Computed values

crystal & case & functional & remark & result \\
\hline
clean surface of amorphous InGaZnO4 & etch step (*F)2(*O)2(*OH)GaF → the surface without it + GaF3(g) (GaF3 leaving; once the site has reacted with 3 HF), 1.16 nm² cell & r²SCAN+rVV10 & one patch of a glass that a learned potential made; other bonds change too; the saddle covers only part of the step; the saddle may be that of another motion & ZPE correction to the activation energy -0.03 eV \\
otherwise bare Si(001)-(2×1) & reaction PH2* → PH* + H* (decomposition of an adsorbed fragment; the group's H moves to a surface Si atom that is two bonds from its site, and its P atom bonds to a surface Si atom that is two bonds from its site) at the two atoms of one dimer (Si-PH2 and Ge-H), 2.36 nm² cell & r²SCAN+rVV10 & a bare dimer is flat rather than buckled in some state; its electronic state is in doubt & zero-point energy correction to the activation energy -0.11 eV \\
β-ZrF4(100) bearing one additional ZrF4 unit & ligand transfer F* + SiHCl(CH3)2 → Cl* + SiHF(CH3)2, which hands Cl to the added Zr atom (originally bonded to 6 F), 1.54 nm² cell & r²SCAN+rVV10 & - & zero-point vibrational energy correction to the barrier from the adsorbed state 0.00 eV; ZPE correction to the transition-state energy (vs. separated reactants) 0.04 eV; zero-point correction to the adsorption energy before reaction 0.04 eV; ZPE(separated products) − ZPE(separated reactants) 0.00 eV \\
hydroxylated α-cristobalite SiO2(101) with 4.9 single silanols per nm² & reaction O-SiMe3* + ZrCl4 → O-ZrCl3* + SiMe3Cl (inhibitor's displacement; following O-H* + SiMe3(NMe2) → O-SiMe3* + HNMe2; the grafted Si is bonded to one O of the surface), 1.63 nm² cell & r²SCAN+rVV10 & - & zero-point correction to Ea from the adsorbed state 0.01 eV; ZPE correction to the transition state energy, referenced to the separated reactants 0.03 eV; zero-point energy correction to the adsorption energy before reaction 0.02 eV; ZPE contribution to the overall reaction energy, with reactants and products both at infinite separation -0.01 eV \\